Within the RPA on a reaction (on r²SCAN's orbitals, with some energies from r²SCAN), AlSnF7 in Cmcm (remark: from its rivals and with the correction of another form of a product) is found to have a mean discharge potential against lithium with a lower cut-off of 1.5 V from the random-phase approximation (RPA) of 3.23 V.
BiCaCl₂O₄P in #2 (reaction: cathode_Li) was studied in the RPA on a reaction (on r²SCAN's orbitals, with some energies from r²SCAN+rVV10) (remark: from its rivals), where its mean discharge potential against lithium with a lower cut-off of 1.5 V from the random-phase approximation (RPA) equals 2.78 V.